First-principles data

HSE06 gives H_i in low-density a-InGaZnO4 (ρ = 5.24 g/cm³) (mean over samples) (remark: a learned potential made the glass; not checked against measurements; the RPA puts such levels lower in energy) a (+1/-1) transition level below the conduction band minimum (most stable site for each charge state, hydride only for charge -1) of -0.65 eV.

transition-state theory on RPBE//r²SCAN+rVV10 predicts that the etch step (*O)3Si(OH) + COF2(g) → (*O)3SiF + COF(OH)(g) (COF2 replacing OH) on α-cristobalite SiO2(101) with 4.9 single Si-OH groups per nm² (1.63 nm² cell) (remark: r2SCAN+rVV10 missed its lab check on barriers) has a log10 of the reaction rate per free site (s⁻¹) from the gas at 1 Torr and 25 °C of -24.7, a log10 of the reaction rate per free site (s⁻¹) from the gas at 1 Torr and 250 °C of -14.1 and a log10 of the reaction rate per free site (s⁻¹) from the gas at 1 Torr and 600 °C of -8.4.